Compound	Symmetry	Functional	Shortest Br–neighbor distance in the first coordination shell [Å]	Distance from Br to its farthest first-shell neighbor [Å]
Rb₂HOBr	P2₁/m, No. 11	DFT (r2SCAN)	3.182	3.927
Ba₂CN₂BrI	Cm, No. 8	DFT (r2SCAN)	3.269	3.280
Ba₂N₂Br	C2/c, No. 15	DFT (r2SCAN)	3.411	3.455